First-principles data

Formula	System	Theory	Remark	Infrared band strength per cell for out-of-plane polarisation [km/mol]
α-cristobalite SiO<sub>2</sub>(101) with a single-silanol density of 4.9 nm⁻²	band of the C-C stretch of CH bonded to two C and Ru (mixed with the bend of CH bonded to two C and Ru; C-C stretch of CH2 bonded to two C; the higher in wavenumber of 2 such; one mode per cell) at the reacting site before the step O-Ru(EtCp)* + N2H4 → O-Ru(NHNH2)* + EtCpH (earlier: Ru(EtCp)(dmpd) binds at O-H and loses dmpd as Hdmpd; dmpd = 2,4-dimethylpentadienyl), cell covering 1.6 square nanometres	r²SCAN+rVV10	not checked against measurements	0.9